Computed values

a single Sb adatom on Hf(0001) | DFT-PBEsol | distance to the closest Hf atom at the transition state for the easiest surface hop 2.81 Å | height h at the TS of the most favorable hop, above the top atom of the clean surface 2.14 Å | magnitude of the adatom's Hirshfeld magnetic moment (spin only) at the easiest hop's transition state 0.00 Bohr magnetons